| compound | space group | case | method | remark | result |
|---|---|---|---|---|---|
| bare Mo(110) | - | full inhibitor layer of imidazole (bound by imidazole → C3H3N2* + ½ H2), 1.54 nm² cell, 5.9 molecules per nm² | r²SCAN+rVV10 | this method missed its lab check on layers' densities and losses | layer-averaged reaction energy per molecule -1.86 eV; reaction energy of putting back the most weakly held molecule -0.71 eV |
| slab model of the tetragonal HfO2 (110) surface (P42/nmc, free-standing, 6 cation layers) | - | indexed on a 3.6 × 3.6 × 5.2 Å cell, with 4 H2O taken up on each face per 26 Å² cell | r²SCAN+rVV10 | not checked against measurements | average metal–oxygen bond distance for surface O bonded to 4 cations 2.21 Å; mean Bader charge of 4-coordinate oxygen at the surface -1.33 e; mean d(M–OH) for surface OH bonded to 2 cations 2.20 Å; average net charge from Bader analysis of surface OH attached to 2 metal centers -0.68 e; Bader charge averaged over surface H2O species that bind no cation 0.00 e |
| Ir(111) surface with a 1/4 ML (2×2) oxygen overlayer in fcc hollow sites | - | I atom (bonded to 3 Ir of the surface) of reacted HfI4 (split into HfI3 (on Ir and O) and I (on Ir)), coverage 0.98 per nm² | RPBE ΔSCF on r²SCAN+rVV10 geometries | its lab check passed, but had no case like this; other products may be lower | I 3d5/2 core-level binding energy relative to E_F (calibrated against one experimental peak) 619.82 eV |
| rhombohedral zinc indium gallium oxide (ZnInGaO4) | R3m | Ca-for-In substitution (Ca_In), ordered model, charge -1 | r²SCAN | - | on-site IFC of Ca (softest axis) 6.2 eV/Å²; on-site force constant of Ca along the intermediate principal axis 13.3 eV/Å²; on-site force constant of Ca along the stiffest direction 13.3 eV/Å² |
| Au | Fm-3m | Re on Au's site | r²SCAN | the same calculation in PBEsol missed its lab check | relaxation volume ΔV_rel -1.5 Å3; biaxial strain coefficient of the formation energy, (111) plane, tensile strain positive 8 meV/%; dE_f/dε (uniaxial stress ∥ [100], tensile ε > 0) 1 meV/% |
| gaseous NHtBu | - | name: tert-butylaminyl radical | r²SCAN-D4//ωB97X-D3(BJ) | this method's mean absolute error is over its lab check's limit | adiabatic electron affinity EA_ad 0.63 eV |
| a-In–Ga–Zn–O with cation ratio In:Ga:Zn = 2:1:3 | - | O atom (bonded to 1 In, 1 Ga and 2 Zn; 3.16 Å from the defect) at an O vacancy holding two H (charge +2; as one H on metal and a hydroxyl; the missing O was bonded to 1 In and 3 Zn; nearest metals Zn at 1.7 Å, Zn at 2.2 Å, Zn at 2.2 Å, In at 2.5 Å and Zn at 3.0 Å) | LAK on r²SCAN geometries | such values missed their lab check; a learned potential made the glass | electric quadrupole coupling constant C_Q of the O-17 nucleus 1.95 MHz |
| calcium–lead neutral-atom pair in isolation | - | lowest electronic state found, relative to the separate atoms | scalar-relativistic r²SCAN | not checked against measurements; lacks spin-orbit coupling, which matters here | pair potential V(r) at r = 1.6 Å 20.25 eV; pair potential V(r) at r = 1.8 Å 9.634 eV; pair potential V(r) at r = 2 Å 4.418 eV; pair potential V(r) at r = 2.2 Å 1.599 eV; pair potential V(r) at r = 2.4 Å -0.154 eV; pair potential V(r) at r = 2.6 Å -1.097 eV |
| adsorbed N2 on the Si-terminated (011) facet of PtSi (axes chosen so that b < a < c) | - | - | detailed balance with unit sticking on r²SCAN+rVV10//rev-vdW-DF2 | the same calculation in rev-vdW-DF2 missed its lab check on binding energies | log10 of the desorption rate constant in s⁻¹ at 200 °C 12.2; log10 of the desorption rate constant in s⁻¹ at 300 °C 12.2; log10 of the desorption rate constant in s⁻¹ at 400 °C 12.3 |
| β-Ga2O3 | C2/m | As on Ga's site, octahedral Ga site, neutral, 1e20 defects/cm³ | PBEsol (partly with r²SCAN force constants) + T-matrix and Boltzmann transport | the same calculation in r2SCAN missed its lab check; the longest shear waves are probably too slow | average mass-only phonon-defect scattering rate at 1 THz 0.00052 ns⁻¹ |
| gas-phase dissociative ionization e⁻ + SiCpMe → SiMe⁺ + Cp + 2 e⁻ | - | - | r²SCAN-D4//ωB97X-D3(BJ) | not checked against measurements | thermodynamic energy threshold E_thr at 0 K 10.09 eV |
| a-In–Ga–Zn–O with cation ratio In:Ga:Zn = 2:1:1 | - | O atom (neighbours Ga at 1.90 Å (which has 3 O), Zn at 2.02 Å (4 O), In at 2.21 Å (6 O), In at 2.22 Å (6 O); 2.51 Å from the defect) at an O vacancy (charge +1; the missing O was bonded to 1 In and 2 Ga; nearest metals Ga at 1.8 Å, In at 2.0 Å, Ga at 2.2 Å, Zn at 3.4 Å and In at 3.6 Å) | LAK on r²SCAN geometries | not checked against measurements; a learned potential made the glass; this form is never the stable one in HSE06 | ¹⁷O isotropic hfcc -46.2 MHz; oxygen-17 principal hyperfine parameter A of smallest magnitude -37.9 MHz; ¹⁷O HFC tensor principal value of intermediate magnitude -38.2 MHz; largest-magnitude principal component of the oxygen-17 hyperfine interaction -62.6 MHz |